Simulation summary

[DD-PBE0 on HSE06 geometries] hexagonal lanthanum oxide, missing O atom complexed with a Ge-on-La substitution, charge 0, spin 1/2, on the O site with 4 La at a mean 2.39 Å, about Cs symmetry, nucleus: La with 7 O at 2.34 to 2.94 Å, 3.89 Å from the atom with the most spin, mean of 2 alike (remark: this charge is never the stable one; the isotropic part lacks core polarization): A_iso(¹³⁹La) = 7.80 MHz, anisotropic ¹³⁹La hyperfine coupling constant b (A∥ = a + 2b) = 2.47 MHz
[r2SCAN on r2SCAN+rVV10 geometries] (101) surface of α-cristobalite SiO2 with a single-silanol density of 4.9 nm⁻², N atom (in C4H11N2Sb; bonded to 2 C and Sb; accepting an H bond from O) of the adsorbed product of the step O-Sb(NMe2)2* + H → O-Sb(NMe2)(NMeCH2)* + H2 (earlier: Sb(NMe2)3 binds at O-H and loses NMe2 as HNMe2), surface concentration Γ = 0.61 nm⁻² (remark: the product may have lower forms; less sure, as electrons probably drifted into a level that the hole pulls down): QTAIM charge of N in the presence of the core hole, including the hole's charge = -1.18 e, gain in QTAIM electron population of the adsorbate due to the core hole (exaggerates the charge transfer) = 0.15
[BEEF-vdW on rev-vdW-DF2 geometries] hydroxylated rutile SnO2(110), with 4.7 terminal OH and 4.7 bridging OH per nm², ordered monolayer of the aminosilane C12H29NSi (O-H* + R-SiMe2(NMe2) → O-SiMe2R* + HNMe2, R = octyl) (remark: not checked against measurements; sensitive to the slab's thickness; a small difference, which magnifies errors): differential reaction energy per molecule from 2.33 to 3.11 molecules/nm² (negative = favorable) = 1.5 eV
[spin-polarized r2SCAN+rVV10 on geometries relaxed without spin] a shorted capacitor of polar (Pca21) Hf0.5Zr0.5O2 (001) on Ti-ended TiN(111) and under Ir(111), 8 cation planes thick, ordered alloy, rock-salt TiN and fcc Ir strained to fit the film, abrupt single-domain model, polarization counted from cubic fluorite, at the top electrode (remark: the same calculation in r2SCAN+rVV10 missed its lab check; the top electrode is strained by up to 6.9%; includes any change in the interface's bonding): Δφ_Bn on switching P from pointing toward the electrode to pointing away from it = -0.84 eV